ordered Mg₂Zn₀.₅Hg₀.₅As₂ in P3m1 (SL with (m, n) = (1, 1)) was studied in DFT (r2SCAN), where its mean electron effective mass equals 0.21 electron masses.

ZrTiSe2H2Br2 in R3m (1 + 1 superlattice) was studied in DFT-LDA, where its mean electron effective mass equals 1.49 electron masses.

HgBeSi₂As₄ in I4̄ was studied in EV93, where its mean electron effective mass equals 0.29 electron masses.

BaCaSeTe in P21/m was studied in DFT (r2SCAN) (remark: doubtful), where its mean electron effective mass equals 0.40 electron masses.

Within DFT (r2SCAN), Cu₃KRbCsAsP in R3m (SL with (m, n) = (2, 2)) is found to have a mean electron effective mass of 0.55 electron masses.

Within PBEsol+D3(BJ), BaHOBr in P63mc is found to have a mean electron effective mass of 0.37 electron masses.

Within MS-B86bl, TiBrClI2 in Cmmm (1 + 1 superlattice) (remark: doubtful) is found to have a mean electron effective mass of 0.61 electron masses.

Within GLLB-SC, MgCaSbH in P6̄m2 is found to have a mean electron effective mass of 0.30 electron masses.